Computed values

An O atom (bonded to 1 In and 2 Ga; 3.89 Å from the defect) at an O vacancy with two H 3.9 and 4.1 Å away (charge 0; as two H on metals; the missing O was bonded to 3 Ga; the metals nearest to the vacant site are Ga at 2.1 Å, Ga at 2.1 Å, Ga at 2.8 Å, Ga at 2.9 Å and Ga at 2.9 Å) in amorphous indium-gallium oxide (1:5 In:Ga) was studied in r²SCAN (remark: such values missed their lab check; a learned potential made the glass; includes a lasting rearrangement of the glass), where its nuclear quadrupole coupling constant C_Q of ¹⁷O equals 6.22 MHz and its η$_Q$ equals 0.30.

An O atom (bonded to 2 In and 1 Zn; 3.81 Å from the defect) at interstitial H (charge -1; as H on metal; nearest metals In at 2.0 Å, In at 2.0 Å, Ga at 2.6 Å, Zn at 3.2 Å and In at 3.3 Å) in a-InGaZnO (In:Ga:Zn = 2:3:1) was studied in LAK on r²SCAN geometries (remark: such values missed their lab check; a learned potential made the glass; usually not the lowest form at this charge), where its nuclear quadrupole coupling constant C_Q of ¹⁷O equals 5.33 MHz.